Computed values

Within DD-PBE0, H_i defect in amorphous In-Ga-Zn oxide, cation ratio In:Ga:Zn = 2:1:2 (Fermi level at the conduction band edge, relative to ½H2) (remark: a learned potential made the glass; the activation energy is too high, to judge by measurements) is found to have a SD over samples of E_f,min + E_m,LR, q = +1 of 0.13 eV.
H_i defect in amorphous In-Ga oxide, cation ratio In:Ga = 1:5 (Fermi level at the conduction band edge, relative to ½H2) was studied in HSE06 (relaxed in HSE06) (remark: a learned potential made the glass; the activation energy is too high, to judge by measurements), where its SD over samples of E_f,min + E_m,LR, q = +1 equals 0.07 eV.